First-principles data

Formula & Space group & Case & Method & Remark & Result \\
\hline
zinc-blende beryllium selenide & #216 & +2.25% shear strain between [001] and [110] & WC & - & strain-induced change in total energy 1.781 meV per atom; shear stress τ 1.490 GPa \\
CaZrIr$_{2}$ & #123 & - & MACE-MPA-0 (machine-learned potential) & - & E$_{f}$ -0.6 eV atom⁻¹ \\
HfZrN$_{2}$O & #107 & - & DFT-PBEsol & - & E$_{f}$ -2.3 eV atom⁻¹ \\
AlGa$_{3}$P$_{4}$ & #156 & +1.8% shear strain between [0001] and [1-100] & DFT-HSE06 & without LO-TO splitting & ω$_{max}$(Γ) 454 1/cm \\
SrCaSn$_{2}$O$_{6}$ & #38 & - & DFT-PBEsol & - & E$_{f}$ -2.3 eV atom⁻¹ \\
Ga$_{3}$BP$_{4}$ & #115 & +0.75% biaxial strain in the (001) plane & rSCAN & - & atomic volume 18 A^3/atom \\
Hf2InC MAX phase & P63/mmc & at 4 GPa & DFT-r2SCAN & - & N(E) within ~0.2 eV of E$_{F}$ 0.229 states/eV per atom \\
Ga$_{3}$Al$_{2}$N$_{4}$P & #8 & +1% biaxial strain in the (010) plane & DFT-r2SCAN & - & longest P–neighbour distance in the first coordination sphere 2.290 Å; ε$_{zz}$ (z normal to the (010) plane) -0.492 % \\
Ta$_{4}$C$_{2}$Se$_{2}$TeS & #8 & - & r2SCAN+rVV10 & - & N(E) within ~0.4 eV of E$_{F}$ 0.205 states/eV per atom; ΔH$_{mix}$ relative to Ta$_{2}$CSeTe (P3m1) and Ta$_{2}$CSeS (P3m1) 0.114 meV per atom \\
Au$_{3}$Ag$_{4}$ & #71 & +1.2% uniaxial strain along [010] & EAM (force field) & - & lowest zone-centre optic mode frequency (negative when imaginary) 33.32 1/cm \\
tetragonal palladium oxide & - & +1% uniaxial strain along [001] & DFT-r2SCAN & - & strain-induced change in total energy 0.812 meV per atom; uniaxial stress (tension positive) 2.062 GPa \\
KLaTi2O6 & C2/m & - & SevenNet-0 (machine-learned potential) & - & K$_{0}$ 92 GPa \\
Sr2Mg2PdPtSi4 & C222 & +2.25% biaxial strain in the (100) plane & DFT (LDA) & - & N(E) within ~0.2 eV of E$_{F}$ 0.316 states/eV per atom; strain-induced change in total energy 10.75 meV per atom; ⟨σ$_{∥}$⟩ (tension positive) 3.970 GPa \\
AlSiP & #160 & +2.25% biaxial strain in the (11-20) plane, other dimensions held & DFT-HSE06 & - & theoretical minimum direct band gap 2.455 eV \\
MgCdTe$_{2}$ & #123 & - & DFT-r2SCAN & - & density 5.944 g cm⁻³; average distance from each atom to its closest neighbor 3.010 Å; unit cell dimension a 4.257 Å; cell length c 6.042 Å; avg. NN distance at the Te site (6 neighbors) 3.014 Å \\
Sn$_{2}$Se$_{5}$ & #12 & - & DFT-r2SCAN & - & lowest zone-centre optic mode frequency (negative when imaginary) -88.82 1/cm \\